formula, case, functional, CN_eff(Mg), mean bond length at Mg sites [Å], CN_eff(Zr), mean bond length at Zr sites [Å], CN_eff(O), mean bond length at O sites [Å]
Mg-doped monoclinic ZrO2 (P21/c) with Mg on 3.12% of cation sites and charge-compensating vacancies on 1.56% of O sites, "coherent with the (001) plane of the polar phase at -1% biaxial strain, in its own most stable orientation, one SQS supercell (Zr31MgO63)", r²SCAN+rVV10, 5.7, 2.101, 6.6, 2.128, 3.4, 2.128